Computed values

We ran transition-state theory with Eckart tunneling on PW6B95-D3(BJ)//ωB97X-D3(BJ) on the homogeneous gas reaction in which IrH(PF₃)₃ oxidatively adds CH₄ to afford IrH₂(CH₃)(PF₃)₃ (remark: the same calculation in ωB97M-V missed its lab check on rates; may be far slower at low pressure) and found that its log10 k_HPL at 100 °C (k in cm³/molecule/s) is -22.6, its log10 k_HPL at 200 °C (k in cm³/molecule/s) is -20.7, its log10 k_HPL at 300 °C (k in cm³/molecule/s) is -19.4 and its log10 k_HPL at 400 °C (k in cm³/molecule/s) is -18.4.